Calculations on TiNbCr in Imma, orthorhombic with DFT-r2SCAN yield a mean net atomic charge of Ti from Bader analysis of 1.13 e, a mean net atomic charge of Nb from Bader analysis of -0.52 e and a mean net atomic charge of Cr from Bader analysis of -0.61 e.
With DFT-r2SCAN, we obtain for Ca2PdIn3 in P63/mmc a palladium 4d occupation number per atom of 9.4, a DOS-weighted average of E − E$_F$ over occupied Pd 4d states of -2.98 eV, an indium 5s occupation number per atom of 1.2, a DOS-weighted average of E − E$_F$ over occupied In 5s states of -5.75 eV, an indium 5p occupation number per atom of 2.6 and a DOS-weighted average of E − E$_F$ over occupied In 5p states of -2.60 eV.
Calculations on Rb$_2$Be$_3$S$_4$ in Ibam, orthorhombic with DFT-r2SCAN yield a formation energy relative to the convex hull of 0.0 meV atom⁻¹, a cohesive energy per atom of 4.05 eV atom⁻¹ and a mass density of 3.00 g/cm³.
Calculations on Pt$_7$InAs$_2$ in I4/mmm, tetragonal with DFT-r2SCAN yield a shear modulus G of 58.4 GPa, a Young's modulus E of 160 GPa, a Poisson's ratio ν of 0.37, a mass density of 16.3 g/cm³, an incompressibility K of 197 GPa and a universal anisotropy index A^U of 0.84.
Calculations on BaPt$_5$Sn$_3$ in Cmcm, orthorhombic with DFT-r2SCAN yield a reflectance at 450 nm of 49 %, a reflectance at 550 nm of 54 %, a reflectance at 633 nm of 54 % and a reflectance at 650 nm of 54 %.
Calculations on MgNi$_2$IrC in P4/mmm, tetragonal with DFT-r2SCAN yield an EFG V$_{zz}$ (Mg) of 1.27 ×10²¹ V/m², a Mg quadrupolar asymmetry parameter η$_Q$ of 0.00, a Mg quadrupolar coupling magnitude of 6.11 MHz, a highest ν$_{NQR}$(Mg) of 1.83 MHz, an EFG V$_{zz}$ (Ni) of -5.97 ×10²¹ V/m² and a Ni quadrupolar asymmetry parameter η$_Q$ of 0.47.
With r2SCAN with spin–orbit coupling, we obtain for adamite (Zn$_2$(AsO$_4$)(OH)) a spin splitting ΔE$_{VB}$ of 0.00 meV, a linear-in-k valence-band spin-splitting parameter of 0.00 eV Å, a conduction band spin-splitting energy of 0.00 meV and a spin-splitting coefficient α for conduction electrons of 0.00 eV Å.
With r2SCAN+rVV10, we obtain for TlAgNpCl$_6$ in P$\bar{3}$1c, trigonal a closest Np–Cl contact distance of 2.62 Å, a closest Ag–Cl contact distance of 2.73 Å and a closest Tl–Cl contact distance of 3.12 Å.
With r2SCAN+rVV10, we obtain for AgSbP$_2$S$_6$ in P$\bar{1}$, triclinic a 11 component of the elastic stiffness tensor in Voigt notation of 79.2 GPa, a 12 component of the elastic stiffness tensor in Voigt notation of 8.3 GPa, a 13 component of the elastic stiffness tensor in Voigt notation of 16.3 GPa, a 22 component of the elastic stiffness tensor in Voigt notation of 31.6 GPa, a 23 component of the elastic stiffness tensor in Voigt notation of 11.9 GPa and a 33 component of the elastic stiffness tensor in Voigt notation of 42.8 GPa.
With DFT-r2SCAN, we obtain for ScRh$_2$Zn in P4/mmm, tetragonal a formation enthalpy of -0.81 eV atom⁻¹.
With r2SCAN+U, we obtain for SrNiF$_5$ in C2/c, monoclinic a nickel 3d occupation number per atom of 7.8, a centroid of the occupied Ni 3d PDOS (E$_{VBM}$ = 0) of -2.80 eV, a fluorine 2p occupation number per atom of 5.7 and a centroid of the occupied F 2p PDOS (E$_{VBM}$ = 0) of -2.16 eV.
With DFT-r2SCAN, we obtain for Ti4GaGeN2 in P-6m2 a mean net atomic charge of Ti from Bader analysis of 1.47 e, a mean net atomic charge of Ga from Bader analysis of -1.00 e, a mean net atomic charge of Ge from Bader analysis of -1.09 e and a mean net atomic charge of N from Bader analysis of -1.90 e.
With DFT-r2SCAN, we obtain for ordered HfIn$_{0.5}$Al$_{0.5}$ in P4/mmm, tetragonal a bare plasma frequency ω$_{pl}$ of 4.86 eV, a Fermi velocity v$_F$ (rms) of 5.12 ×10⁵ m/s, a product of electrical resistivity ρ and carrier mean free path λ of 11.6 ×10⁻¹⁶ Ω m², a plasma frequency along the direction where it is lowest of 2.94 eV, a plasma frequency along the direction where it is highest of 5.58 eV and a ρ$_{0λ}$ along the best axis of 8.71 ×10⁻¹⁶ Ω m².
Calculations on PaV(PO$_4$)$_2$ in P$\bar{3}$m1, trigonal with r2SCAN+U yield a formation enthalpy of -2.84 eV atom⁻¹.
Calculations on Co$_3$CdN in Pm$\bar{3}$m, cubic with DFT-r2SCAN yield a closest Co–N contact distance of 1.91 Å and a closest Co–Cd contact distance of 2.70 Å.
Calculations on La$_2$Sn in I4/mmm, tetragonal with DFT-r2SCAN yield a 5d-projected local density of states at the Fermi level per eV per lanthanum atom of 0.48, a 4f-projected local density of states at the Fermi level per eV per lanthanum atom of 0.054, a 5s-projected local density of states at the Fermi level per eV per tin atom of 0.014 and a 5p-projected local density of states at the Fermi level per eV per tin atom of 0.14.
With DFT-r2SCAN, we obtain for La2Ru5Ga9 in I4/mmm a CIE 1976 lightness of 75, an a* (CIELAB colour) of 1, a CIE 1976 b* coordinate of 3 and a chroma C* of 3.
With DFT-r2SCAN, we obtain for La$_2$MgPt$_2$ in P4/mbm, tetragonal a Mg quadrupolar coupling magnitude of 3.54 MHz and a highest ν$_{NQR}$(Mg) of 1.06 MHz.
With DFT-r2SCAN, we obtain for Sc10Ge3Sb3 in P-62m a Sb quadrupolar coupling magnitude of 138 MHz and a highest ν$_{NQR}$(Sb) of 41.2 MHz.
Calculations on DyCo5P3 in Pnma with DFT-r2SCAN yield a closest Co–P contact distance of 2.13 Å and a closest Dy–P contact distance of 2.77 Å.
With DFT-r2SCAN, we obtain for CaMgPt in P$\bar{6}$2m, hexagonal a Mg quadrupolar coupling magnitude of 3.45 MHz and a highest ν$_{NQR}$(Mg) of 0.982 MHz.
With DFT-r2SCAN, we obtain for Sr$_2$Au$_7$In$_2$ in C2/m, monoclinic a gold 5d occupation number per atom of 9.7, a DOS-weighted average of E − E$_F$ over occupied Au 5d states of -4.58 eV, an indium 5s occupation number per atom of 1.5, a DOS-weighted average of E − E$_F$ over occupied In 5s states of -5.64 eV, an indium 5p occupation number per atom of 2.4 and a DOS-weighted average of E − E$_F$ over occupied In 5p states of -3.22 eV.
With r2SCAN+U, we obtain for ZnMnP$_2$O$_7$ in P$\bar{1}$, triclinic a Mn quadrupolar coupling magnitude of 54.0 MHz and a highest ν$_{NQR}$(Mn) of 16.2 MHz.
Calculations on Ba$_2$FeUO$_6$ in Fm$\bar{3}$m, cubic with r2SCAN+U yield an energy separation to the next valence band of the same spin of 0.58 eV and an energy spacing ΔE between the α- and β-spin valence-band tops of 1.13 eV.